First-principles data

Compound & Symmetry & Functional & Remark & Heat of formation [eV/atom] \\
\hline
InGaTa2O8 & Cm & r2SCAN & - & -2.63 \\
CrPt5 & P4/mmm & mBEEF & doubtful: it includes the strain energy of another functional's geometry & -0.13 \\
Mn3MgSeTe3 & No. 38 & MACE-MPA-0 (machine-learned potential) & not the ground state & -0.39 \\
C10F22 & P-1 & rVV10 & - & -1.49 \\